Calculated properties

In the lab, MoO3 (Pnma) shows an electron affinity of 6.4 eV. vdW-DF-C09 predicts that a two-dimensional crystal of orthorhombic MoO₃ (layer number N = 1) has an electron affinity of 6.95 eV.
PET-OMAD-S (machine-learned potential) predicts that substitutional bismuth on the tungsten site (site 1 of 7) in monoclinic TaW₇N₈ (Pm) (1 of 14 replaced) has a substitution energy of 0.98 eV.